Computed values

Crystal  Functional  Remark  Result
I4/mcm W2B(211) on Fm-3m Au(100)  r²SCAN+rVV10  -  W_sep 3.26 J/m²; shortest interatomic distance across the interface 2.15 Å; contact potential difference Φ(W2B) − Φ(Au) -0.306 eV
TiSi2 (111) [Fddd]/anti-ThCr2Si2-type Gd2BiO2 (103) stack  r²SCAN+rVV10  -  W_sep 1.09 J/m²; shortest interatomic distance across the interface 1.71 Å; contact potential difference Φ(TiSi2) − Φ(Gd2BiO2) 0.814 eV
tetragonal TiGa3 (101)/hexagonal ZnS (10-10) [4H polytype] stack  r²SCAN+rVV10  this method failed a lab check: work of separation  W_sep 1.27 J/m²
fcc Al (111)/cubic ZrIr3 (111) stack  r²SCAN+rVV10  -  W_sep 4.94 J/m²; shortest interatomic distance across the interface 2.51 Å; contact potential difference Φ(Al) − Φ(ZrIr3) -0.736 eV
A-type Nd2O3 (01-11)/orthorhombic PtF4 (110) stack  r²SCAN+rVV10  -  W_sep 1.78 J/m²; shortest interatomic distance across the interface 1.95 Å; interface dipole (ID) -2.05 eV
rhombohedral MgAl2Se4 (0001)/zinc-blende ZnTe (110) stack  r²SCAN+rVV10  -  W_sep 0.156 J/m²; shortest interatomic distance across the interface 3.74 Å; interface dipole (ID) -0.0490 eV
orthorhombic perovskite-structured NaTaO3 (120)/Pt (001) interface  r²SCAN+rVV10  this method failed a lab check: a work of adhesion's change between two substrates  W_sep 1.06 J/m²; interfacial work of adhesion (bounded above by 2γ of the metal) 1.06 J/m²; θc 125 degrees
cubic Cu3Au (100)/bcc Ta (100) stack  r²SCAN+rVV10  -  W_sep 3.88 J/m²; shortest interatomic distance across the interface 2.57 Å; contact potential difference Φ(Cu3Au) − Φ(Ta) 0.712 eV
cubic NaBr (100)/orthorhombic Pb2OClF (010) stack  r²SCAN+rVV10  -  W_sep 0.288 J/m²; shortest interatomic distance across the interface 2.70 Å; interface dipole (ID) -0.220 eV
Im-3m Mo(110) on I4/m Ti5Se4(110)  r²SCAN+rVV10  -  W_sep 2.28 J/m²; shortest interatomic distance across the interface 2.51 Å; contact potential difference Φ(Mo) − Φ(Ti5Se4) 0.988 eV
fcc Au (111)/hexagonal CuI (0001)A stack  r²SCAN+rVV10  this method failed a lab check: work of separation  W_sep 0.930 J/m²
tetragonal HgI2 (001)/α-BiNbO4 (100) stack  r²SCAN+rVV10  -  W_sep 0.227 J/m²; shortest interatomic distance across the interface 3.17 Å; interface dipole (ID) -0.0988 eV
cubic RuAl (110)/hexagonal Ti5Si3 (10-10) stack, coincidence cell 3  r²SCAN+rVV10  -  W_sep 4.80 J/m²; shortest interatomic distance across the interface 2.32 Å; contact potential difference Φ(RuAl) − Φ(Ti5Si3) 1.15 eV
Pnma Ni2Si(101) on Pmmn Cu3Sn(021)  r²SCAN+rVV10  -  W_sep 2.77 J/m²; shortest interatomic distance across the interface 2.32 Å; contact potential difference Φ(Ni2Si) − Φ(Cu3Sn) 0.457 eV
fluorite-type PtIn2 (111)/TiO2 (112) [I41/amd] stack  r²SCAN+rVV10  this method failed a lab check: work of separation  W_sep 0.606 J/m²
β′-TaRu (101)/zinc-blende ZnTe (100) stack  r²SCAN+rVV10  this method failed a lab check: work of separation  W_sep 1.93 J/m²
B2 HoMg (100)/fcc Cu (100) stack  r²SCAN+rVV10  -  W_sep 2.82 J/m²; shortest interatomic distance across the interface 2.59 Å; contact potential difference Φ(HoMg) − Φ(Cu) -1.53 eV
Pnma NiGe(001) on P-6m2 NbN(10-10)  r²SCAN+rVV10  -  W_sep 2.02 J/m²; shortest interatomic distance across the interface 1.92 Å; contact potential difference Φ(NiGe) − Φ(NbN) -1.03 eV
Fm-3m Li2S(111) on Fd-3m ZnAl2S4(111)  r²SCAN+rVV10  -  W_sep 1.14 J/m²; shortest interatomic distance across the interface 2.17 Å; interface dipole (ID) -0.996 eV
fcc Cu (100)/tetragonal Bi2OS2 (001) stack  r²SCAN+rVV10  this method failed a lab check: work of separation  W_sep 1.09 J/m²
orthorhombic Ir2Si (100)/trigonal Co2AlSi2 (01-11) stack  r²SCAN+rVV10  -  W_sep 4.60 J/m²; shortest interatomic distance across the interface 2.27 Å; contact potential difference Φ(Ir2Si) − Φ(Co2AlSi2) 0.00290 eV
Fm-3m Rb2Se(111) on Fm-3m Li2Se(111)  r²SCAN+rVV10  -  W_sep 0.298 J/m²; shortest interatomic distance across the interface 2.52 Å; interface dipole (ID) -1.15 eV
rhombohedral CaPdF6 (01-12)/fluorite CaF2 (110) stack  r²SCAN+rVV10  -  W_sep 0.529 J/m²; shortest interatomic distance across the interface 2.20 Å; interface dipole (ID) 1.48 eV
cubic ZnGa2O4 (111)/monoclinic ScAl3N4 (010) [wurtzite (11-20)] stack  r²SCAN+rVV10  -  W_sep 2.36 J/m²; shortest interatomic distance across the interface 1.82 Å; interface dipole (ID) 0.234 eV